First-principles data

[DD-r2SCANH] rock-salt ZnO (space group Fm-3m), +0.75% uniaxial strain along [001]: calculated min. direct gap = 4.405 eV [experimental value: unstrained ZnO (wurtzite, P63mc): band gap = 3.35 eV (300 K, direct)]
[DFT-HSE06] K2HgSiSSe3 (space group Cm): formation energy per atom = -0.84 eV per atom